First-principles data

Within rev-vdW-DF2, the band of the torsion of OH bonded to Hf (one mode per cell) at the reacting site before the step O-H* + HfCl4 → O-HfCl3* + HCl on amorphous HfO2 with 6.7 OH per nm² (1.2 nm² cell) (remark: not checked against measurements; one small patch, and a learned potential made the glass) is found to have an I_IR per cell (E ⊥ surface) of 31 km/mol.
Within PBEsol, the band of the symmetric N-C stretch of CH3 bonded to N (4 modes per cell) at the reacting site after the step Hf(NMe2)4 → Hf(NMe2)3* + NMe2* on clean GaN(10-10) slab (cell covering 1.0 square nanometres) (remark: not checked against measurements; the product may have lower forms; rough, from few k-points) is found to have an infrared intensity per cell, sum of the two in-plane polarizations of 88 km/mol.
The band of the O-H stretch of hydrogen-bonded OH bonded to Si (3 modes per cell) at the reacting site before the step O-H* + HfCl4 → O-HfCl3* + HCl on α-quartz SiO2(10-10) with a vicinal silanol density of 7.6 nm⁻² (cell covering 1.3 square nanometres) was studied in r²SCAN+rVV10 (remark: not checked against measurements), where its I_IR per cell (E ⊥ surface) equals 1.6 km/mol.
The band of the antisymmetric deformation of CH3 bonded to Si (mixed with the antisymmetric deformation of CH3 bonded to N; umbrella of CH3 bonded to N; 7 modes per cell) at the reacting site after the step SiMe3(NMe2) → SiMe3* + NMe2* on O/Mo(110) (2×1), 0.5 ML in threefold hollow sites (cell covering 1.1 square nanometres) was studied in rev-vdW-DF2 (remark: not checked against measurements; the product may have lower forms), where its I_IR per cell (E ⊥ surface) equals 2.8 km/mol.
Within PBEsol, the band of the antisymmetric N-H stretch of weakly hydrogen-bonded NH2 bonded to Si (one mode per cell) at the reacting site after the step N-H* + SiMe3(NMe2) → N-SiMe3* + HNMe2 on a-Si3N4 with 4.3 NH2 sites/nm² and 4.3 NH sites/nm² (cell covering 1.2 square nanometres) (remark: not checked against measurements; one small patch, and a learned potential made the glass; the product may have lower forms; rough, from few k-points) is found to have an infrared intensity per cell, sum of the two in-plane polarizations of 64 km/mol.
The band of the torsion of OH bonded to Ge (one mode per cell) at the reacting site after the step O-H* + HfCl4 → O-HfCl3* + HCl on Ge(100)-2×1 saturated with one OH and one H per dimer (OH groups aligned on one side of the row) (cell covering 1.3 square nanometres) was studied in PBEsol (remark: not checked against measurements; the product may have lower forms), where its I_IR per cell (E ⊥ surface) equals 0.3 km/mol.
The band of the symmetric C-H stretch of CH3 bonded to C (one mode per cell) at the reacting site after the step Si-H* + Hf(NEtMe)4 → Si-NEtMe* + HfH(NEtMe)3 on Si(100)-(2×1), with one H on each dimer atom (1.2 nm² cell) was studied in rev-vdW-DF2 (remark: not checked against measurements; the product may have lower forms), where its I_IR per cell (E ⊥ surface) equals 1.7 km/mol.
The band of the O-H stretch of hydrogen-bonded OH bonded to two Al (the lower in wavenumber of 2 such; one mode per cell) at the reacting site before the step O-SiMe3* + Al2Me6 → O-Al2Me5* + SiMe4 (earlier: SiMe3(NMe2) binds at O-H and loses NMe2 as HNMe2) on hydroxylated α-Al2O3(0001) with a bridging OH density of 15.3 nm⁻² (cell covering 1.4 square nanometres) was studied in PBEsol (remark: not checked against measurements; rough, from few k-points), where its infrared intensity per cell, sum of the two in-plane polarizations equals 610 km/mol.
The band of the rock of CH3 bonded to Si (mixed with the antisymmetric Si-C stretch of CH3 bonded to Si; the 2nd highest in wavenumber of 3 such; 2 modes per cell) at the reacting site after the step O-H* + SiMe3(NMe2) → O-SiMe3* + HNMe2 on 4H-SiC(0001):OH (1 OH per top Si) (cell covering 1.0 square nanometres) was studied in rev-vdW-DF2 (remark: not checked against measurements; an idealized termination; the product may have lower forms), where its I_IR per cell (E ⊥ surface) equals 1.8 km/mol.
Within r²SCAN+rVV10, the band of the rock of CH3 bonded to Si (the 3rd highest in wavenumber of 3 such; one mode per cell) at the reacting site after the step SiHMe3 → SiMe3* + H* on pristine Ir(111) (cell covering 1.0 square nanometres) (remark: not checked against measurements; the product may have lower forms) is found to have an I_IR per cell (E ⊥ surface) of 0.0 km/mol.
The band of the bend of CH bonded to two C and Ru (the 6th highest in wavenumber of 7 such; 2 modes per cell) at the reacting site after the step aniline → NHPh* + H* (aniline dissociates at a bond to H) on pristine Ru(0001) (cell covering 1.0 square nanometres) was studied in rev-vdW-DF2 (remark: not checked against measurements; the product may have lower forms), where its I_IR per cell (E ⊥ surface) equals 0.0 km/mol.
Within r²SCAN+rVV10, the band of the bend of GeH bonded to three Si (2 modes per cell) at the reacting site after the step O-H* + MoO2Cl2 → O-MoO2Cl* + HCl on Si0.5Ge0.5(100), with OH on each dimer's Si and H on its Ge, on alternate sides of the row (1.2 nm² cell) (remark: not checked against measurements; one random arrangement of the alloy; the product may have lower forms) is found to have an I_IR per cell (E ⊥ surface) of 0.3 km/mol.
Within rev-vdW-DF2, the band of the O-H stretch of hydrogen-bonded OH bonded to Ga (one mode per cell) at the reacting site before the step O-HfCl3* + H2O → O-HfCl2(OH)* + HCl (earlier: HfCl4 binds at O-H and loses Cl as HCl) on amorphous InGaZnO4 surface model (OH coverage = 6.9 nm⁻²) (cell covering 1.2 square nanometres) (remark: not checked against measurements; one small patch, and a learned potential made the glass; other bonds also changed, which the equation doesn't show) is found to have an I_IR per cell (E ⊥ surface) of 0.5 km/mol.
The band of the rock of CH3 bonded to Si (the highest in wavenumber of 3 such; 3 modes per cell) at the reacting site after the step S-H* + SiMe3(NMe2) → S-SiMe3* + HNMe2 on zinc-blende ZnS(110), with one H2S for each top Zn, a third of them split into SH and H (1.2 nm² cell) was studied in PBEsol (remark: not checked against measurements; the product may have lower forms), where its I_IR per cell (E ⊥ surface) equals 84 km/mol.